| Compound | Space group | System | Functional | Remark | Result |
|---|---|---|---|---|---|
| fluorinated wurtzite ZnO(101̄0) with 11.9 F per nm² | - | O atom (bonded to H and C; donating an H bond to F) of intact adsorbed HCOOH, coverage 0.75 per nm² | r2SCAN ΔSCF on r2SCAN+rVV10 geometries | not checked against measurements; the surface is metastable, as it has a lower form; at best metastable, as a reacted form is lower | ΔBE(O 1s) vs. O bonded to H and C in HCOOH(g) -0.29 eV; ΔE_B^IS(O 1s) with respect to O bound to H and C in gaseous HCOOH 1.21 eV; O 1s CLS final-state component relative to gas-phase HCOOH O bound to H and C -1.50 eV |
| all-amorphous Al₂O₃-on-SiO₂ stack | - | O atom (bonded to 2 Si at 1.69 to 1.73 Å and 1 Al at 1.92 Å; 5.0 Å from the defect's centre; 2.6 Å into the amorphous SiO2 from the interface) at an O vacancy (charge +2; 0.5 Å into the amorphous Al2O3 from the interface) in a stack | r2SCAN ΔSCF on HSE06 geometries | atoms' shifts narrowly missed their lab check; one small model of the interface; includes a wider rearrangement of the stack; includes this model's interface dipole | O 1s XPS peak shift toward higher binding energy from the average position inside the amorphous Al₂O₃ before the defect is introduced 2.87 eV |
| hydroxylated (1̄11) surface of monoclinic HfO₂ with 2.3 terminal and 2.3 bridging OH groups per nm² | - | O atom (in C7H12NOZr; bonded to H and Zr, and to Hf of the surface) of the adsorbed product of the step O-Zr(C5H5)(NMe2)2* + H2O → O-Zr(C5H5)(NMe2)(OH)* + HNMe2 (earlier: ZrCp(NMe2)3 binds at O-H and loses NMe2 as HNMe2), coverage 0.76 per nm² | r2SCAN ΔSCF on r2SCAN+rVV10 geometries | not checked against measurements; the product may have lower forms | O 1s binding energy shift relative to O bonded to 2 H in gas-phase H₂O -2.72 eV; ΔBE_initial(O 1s) vs. O bonded to 2 H in H₂O(g) 0.63 eV; final-state contribution to the O 1s core-level shift relative to O bonded to 2 H in gas-phase H₂O -3.35 eV |
| alpha-aluminum(III) oxide | - | silicon–lanthanum complex (Si_Al–La_Al), charge +1, atom: O with 1 Si at 1.84 Å, 2 Al at 1.85 to 1.92 Å and 1 La at 2.52 Å, 1.8 Å from the defect | HSE06 ΔSCF on r2SCAN geometries | such values missed their lab check | O 1s core-level binding energy shift from the defect-free crystal 0.32 eV |
| amorphous In-Zn oxide (In:Zn = 1:5) | - | O atom (of a hydroxyl; neighbours Zn at 1.97 Å (which has 4 O), Zn at 2.01 Å (4 O), Zn at 2.02 Å (4 O); H at 1.032 Å; 1.03 Å from the defect) at interstitial H (charge +1; as a hydroxyl; nearest metals Zn at 2.3 Å, Zn at 2.3 Å, Zn at 2.6 Å, Zn at 2.6 Å and Zn at 2.7 Å) | LAK ΔSCF on r2SCAN geometries | a learned potential made the glass; without the cell's charged background, about 0.2 eV higher per unit of positive charge | E_B(O 1s) − ⟨E_B(O 1s, defect-free film)⟩ 1.12 eV |
| α-quartz SiO2 | P3221 | Ge on Si's site next to interstitial Li, charge -1, atom: O with 1 Si at 1.59 Å, 1 Li at 1.92 Å and 1 Ge at 1.94 Å, 1.7 Å from the defect | HSE06 ΔSCF on r2SCAN geometries | such values missed their lab check | O 1s core-level binding energy shift from the defect-free crystal -2.44 eV |
| adsorbate-free Co (0001) facet | - | O atom (bonded to C) of intact adsorbed CO, coverage 1.19 per nm² | PBEsol ΔSCF on r2SCAN+rVV10 geometries | not checked against measurements | ΔBE(O 1s) vs. O bonded to C in CO(g) (adsorbate-free surface work function Φ added) -6.88 eV |
| amorphous gallium-zinc oxide (1:1 Ga:Zn) | - | O atom (neighbours Ga at 1.83 Å (which has 4 O), Zn at 1.89 Å (4 O), Zn at 1.90 Å (4 O)), defect-free, quenched sample 3 | LAK ΔSCF on r2SCAN geometries | not checked against measurements; a learned potential made the glass | E_B(O 1s) − ⟨E_B(O 1s, defect-free film)⟩ -0.24 eV |
| β-gallium sesquioxide | #12 | oxygen–indium complex (Oᵢ–In_Ga), charge -2, on the O site with 3 Ga at 1.84 to 1.94 Å and the Ga site with 6 O at 1.94 to 2.07 Å, atom: O with 2 Ga at 1.93 to 1.95 Å, 1 In at 2.16 Å and 2 O at 2.40 to 2.46 Å, part of the defect | PBEsol ΔSCF on r2SCAN geometries | such values missed their lab check | O 1s binding energy minus its site-averaged value in the defect-free lattice -2.31 eV |
| InGaZnO₄ (amorphous, low density, 4.75 g/cm³) | - | O atom (neighbours Ga at 1.86 Å (which has 4 O), Ga at 1.87 Å (4 O), In at 2.17 Å (5 O); 2.55 Å from the defect) at an O vacancy (charge +2; the missing O was bonded to 3 In and 1 Ga; nearest metals In at 2.0 Å, In at 2.2 Å, Ga at 2.4 Å, In at 2.8 Å and Zn at 3.6 Å) | HSE06 ΔSCF on r2SCAN geometries | not checked against measurements; a learned potential made the glass; includes a lasting rearrangement of the glass; without the cell's charged background, about 0.2 eV higher per unit of positive charge | E_B(O 1s) − ⟨E_B(O 1s, defect-free film)⟩ 0.64 eV |
| amorphous indium-gallium oxide (1:5 In:Ga) | - | O atom (neighbours Ga at 1.85 Å (which has 5 O), Ga at 1.88 Å (5 O), Ga at 1.94 Å (4 O); 2.62 Å from the defect) at an O vacancy (charge 0; the missing O was bonded to 3 Ga; nearest metals Ga at 1.5 Å, Ga at 1.6 Å, Ga at 2.1 Å, Ga at 3.3 Å and Ga at 3.4 Å) | r2SCAN ΔSCF | not checked against measurements; a learned potential made the glass | E_B(O 1s) − ⟨E_B(O 1s, defect-free film)⟩ 0.34 eV |